crystal	symmetry	system	observed	method	remark	calculated energy gap [eV]
trigonal ordered MoSSe0.5Te0.5	P3m1	-	-	HSE06	-	0.58
monoclinic Al2As2GaP	Cm	under biaxial strain of -2.25% in the (001) plane, other dimensions fixed	-	HSE06	-	1.91
Ti2CN	R-3m	+3% biaxial strain in the (0001) plane	-	LDA	-	0.00
MgCd2ZnO4	P3m1	-1.5% biaxial strain in the (0001) plane	-	HSEsol	-	1.33
monoclinic tin zinc oxide (Sn7ZnO8)	Cm	uniaxial strain ∥ [100]: +1%	-	LDA	-	0.37
CaMgPt3O8	R3m	-	-	PBEsol	-	1.32
WSeTe	P63mc	-	-	GW (G₀W₀@PBE)	-	1.10
monoclinic ordered Hf0.375Ti0.625Si	Pm	-	-	SCAN	-	0.00
trigonal lanthanum yttrium oxide (LaYO3)	P3m1	-	-	GW (G₀W₀@PBE)	-	5.70
TaWMoP3	Amm2	+1.2% uniaxial strain along [100]	-	PBE	-	0.00
tetragonal cesium lithium lanthanum chloride (Cs2LiLaCl6)	I4/mmm	-	-	HSE06@PBE	doubtful: the result may have an error that comes from the set-up or the analysis	8.28
trigonal lithium aluminum sulfide (LiAlS2)	P3m1	biaxial ε_∥ = +3%, (0001) plane	-	HSE06	-	2.41
orthorhombic Pt-Fe compound Pt3Fe	Cmmm	-	-	PBE	-	0.00
ZrO2	P42/nmc	-1% uniaxial strain along [100]	unstrained ZrO2 (tetragonal, P42/nmc): band gap 5.8 eV	HSE06@PBE	-	6.08
cubic ClCuF	F-43m	-	-	HSE06	-	0.00
orthorhombic iron cobalt boride (FeCoB2)	Pmn2_1	uniaxial strain ∥ [010]: -3%	-	PBEsol	-	0.00